Compound, Symmetry, Method, Remark, Bulk modulus divided by modulus of rigidity, Longitudinal sound velocity [km/s], v_t [km/s], Average elastic wave velocity v_m [km/s], Debye temperature T_D [K], Glass limit of κ_lat [W/m·K]
MgTiCoRh, F-43m, DFT-r2SCAN, "metallic, and in good metals electrons carry most of the heat", 2.00, 5.78, 3.16, 3.53, 437, 1.2
LaRuAsF, P4/nmm, DFT-r2SCAN, "metallic, and in good metals electrons carry most of the heat", 2.07, 4.98, 2.70, 3.01, 343, 0.84